- ScYN2 (P4/mmm, tetragonal), -1% uniaxial strain along [110]: SevenNet-0 (machine-learned potential) lowest optical-branch frequency at the BZ center (negative for an imaginary mode) 170.2 cm⁻¹
- B2 RuTi, -1.2% uniaxial strain along [110]: r²SCAN lowest optical-branch frequency at the BZ center (negative for an imaginary mode) 228.4 cm⁻¹